r²SCAN run on RhSi [Pnma], Mn migration by the vacancy mechanism, on Rh's site, paired with a vacancy of Rh, axes b < a < c finished: Bader charge of Mn in the lowest-energy configuration = 0.61 e, magnetic moment of the manganese atom in the minimum-energy configuration = 3.19 Bohr magnetons, ΔV_rel (ground state) = -4.3 Å^3, nearest manganese-silicon separation in the lowest-energy state = 2.43 Å, nearest manganese-rhodium separation in the lowest-energy state = 2.74 Å
r²SCAN run on Ti2CN [I41/amd], interstitial Mn, an ordered alloy finished: QTAIM atomic charge q(Mn) = 0.69 e, local magnetic moment on Mn = 1.68 Bohr magnetons, trace of the relaxation volume tensor = 18.5 Å^3, nearest Mn–N separation = 1.89 Å, nearest Mn–C separation = 1.90 Å, nearest Mn–Ti separation = 2.19 Å
r²SCAN run on niobium disilicide [No. 180], vacancy-mediated Mn diffusion, on Nb's site, paired with a vacancy of Nb finished: Bader charge of Mn in the lowest-energy configuration = 0.36 e, magnetic moment of the manganese atom in the minimum-energy configuration = 2.18 Bohr magnetons, ΔV_rel (ground state) = -11.7 Å^3, nearest manganese-silicon separation in the lowest-energy state = 2.53 Å, nearest manganese-niobium separation in the lowest-energy state = 3.21 Å